{"formula": "LaYSbSe", "sg": "P2/m", "xc": "PET-OMat-S (machine-learned potential)", "E_f [eV/atom]": -1.5}
{"formula": "barium calcium tin sulfide (Ba3Ca2SnS6)", "sg": "C2", "xc": "r²SCAN", "remark": "doubtful", "harmonic average of the effective mass of holes over crystal directions [m₀]": 1.129}
{"formula": "La6AlInC2", "sg": "Fm-3m", "xc": "GGA-PBEsol", "remark": "doubtful: the cell and its end members may not have kept one structure", "energy of mixing ΔE_mix (reference states: La3AlC and La3InC, both in space group Pm-3m) [meV atom⁻¹]": 0.436}
{"formula": "Cu2CaSnSe3S", "sg": "Cm", "xc": "GGA-PBEsol", "bulk modulus B [GPa]": 57}
{"formula": "Mo2GaC", "sg": "C2/m", "xc": "r²SCAN", "remark": "without LO-TO splitting", "highest optical phonon frequency at Γ [cm-1]": 605}
{"formula": "potassium strontium tin sulfide (K2SrSnS4)", "sg": "I-42m", "xc": "HSE", "theoretical Eg (direct) [eV]": 3.538}
{"formula": "AgHfPO5", "sg": "C2/c", "xc": "r²SCAN", "average electronic part of the relative permittivity": 3.536, "orientationally averaged refractive index in the long-wavelength limit": 1.881}
{"formula": "Pt-Pd-Cu compound PtPdCu6", "sg": "P4/mmm", "case": "constrained to the PtNiCu6 lattice", "xc": "GGA-PBEsol", "e-ph resistivity at room temperature (I ∥ ab) [micro-ohm cm]": 2.748, "300 K lattice-scattering resistivity along c [micro-ohm cm]": 2.662, "total EPC strength λ": 0.108, "300 K electron mean free path [nm]": 33.29}